crystal  space group  system  lab value  functional  remark  theoretical VBM–CBM gap [eV]
In7GaP2As6  Pmm2  ε_biax = +2% in the (001) plane  -  DFT-LDA  -  0.0
MoWIr4Si2  P4/mmm  -  -  TM  -  0.0
TiMn2Fe5  I4/mmm  at p = 2.5 GPa  -  DFT-LDA  -  0.0
ZnSc4As4S  R3m  uniaxial ε_[11-20] = -1.5%, ε⊥ = 0  -  r2SCAN meta-GGA  -  1.4
Rb2NbCl6  Fm-3m  -  -  r2SCAN meta-GGA  -  0.0
CsZnCoH6  P312  at 3 GPa  -  HSE06 hybrid DFT  -  3.2
CaNi4O8  R-3m  -  -  DFT (PBEsol)  -  0.0
FeWCl7  P1  -  -  TPSSh  -  0.4
InGa3Al3As7  R3m  -  -  HSE06 hybrid DFT  -  1.2
NbSe  Cmcm  on the lattice of VSe  -  HSE06 hybrid DFT  -  0.0
ZrWMo2S8  P-6m2  -  -  rev-vdW-DF2  -  0.0
Zn4AlGaO7  P63/mmc  ε_biax = -1.5% in the (0001) plane  -  HSE06 hybrid DFT  -  3.0
Y4In3GaO12  P-1  -  -  GW (G0W0 from r²SCAN)  -  4.6
PbSnS2  Amm2  -  PbSnS2 (Pnma): optical gap = 1.05 eV  rVV10  -  0.7
D022 VNi3  -  -  -  PBEsol+DMFT  -  0.0
MgCoIrSn  F-43m  -  -  M06-SX  -  0.0
Ni2CuIn2  P3m1  -  -  LDA (VWN)  -  0.0
NbWMo  P3m1  at p = 16 GPa  -  DFT (PBEsol)  -  0.0
Ag4Cl2IBr  C2  -  -  GW (G0W0 from HSE06)  -  3.0
MgCo2AsP  Fmm2  Fmm2 order  -  HSE06 hybrid DFT  -  0.0
LiAgC2  P-6m2  ε_biax = +1.5% in the (0001) plane  -  HSE12  -  2.9
CGe13Si2  P3m1  ε_biax = +1% in the (0001) plane  -  r2SCAN meta-GGA  -  0.0
Fe3Co6Ni2Pd4  P1  -  -  HSE06 hybrid DFT  -  0.0
Cu2ZnSnS4 (copper zinc tin sulfide)  P-42c  -  -  DFT (PBEsol)  doubtful: the gap is so narrow that the bands may be crossed or inverted  0.1